cubic TiCoCuSn (F-43m)
functional: r²SCAN
electron effective mass: 0.60 electron masses

monoclinic LaAgGe2S6 (C2/c)
functional: r²SCAN
electron effective mass: 0.87 electron masses

tetragonal Tl2CuPdF6 (I4/mmm)
functional: r²SCAN
electron effective mass: 1.70 electron masses

monoclinic CoCr2Se4 (C2/m)
functional: r²SCAN
electron effective mass: 7.00 electron masses

Sm2ZrS5 (Pnma)
functional: r²SCAN
electron effective mass: 0.71 electron masses

orthorhombic Sr2ZnZrSe5 (Cmc2_1)
functional: r2SCAN+rVV10
electron effective mass: 0.53 electron masses

cubic Fr2KYCl6 (Fm-3m)
functional: r2SCAN+rVV10
electron effective mass: 1.20 electron masses

triclinic KMo2(P2O7)2 (P-1)
functional: r2SCAN+U
electron effective mass: 7.50 electron masses

monoclinic Tl2PbCeSe4 (P2/m)
functional: r2SCAN+rVV10
electron effective mass: 16.00 electron masses

orthorhombic SrAcCuO4 (Cmcm)
functional: r²SCAN
electron effective mass: 2.10 electron masses

hexagonal LiLa3SnS7 (P6_3)
functional: r²SCAN
electron effective mass: 1.40 electron masses

Ni(OH)2 (Cm)
functional: r2SCAN+U
electron effective mass: 0.51 electron masses